Computed values

| Compound | Symmetry | Functional | Result |
|---|---|---|---|
| triclinic K3BiO4 | P-1 | DFT-r2SCAN | shortest Bi–O bond length 2.01 Å; shortest K–O bond length 2.61 Å |
| triclinic AgRh2F12 | P-1 | r²SCAN+rVV10 | shortest Rh–F bond length 1.81 Å; shortest Ag–F bond length 2.14 Å |